Computed values

formula; space group; system; theory; remark; valence band maximum below the vacuum level [eV]
WMoSe4; Pmmn; sheet, 1 layer; PBE+D3(BJ); -; 5.17
HfTiS6; -; sheet; rev-vdW-DF2; doubtful; 5.74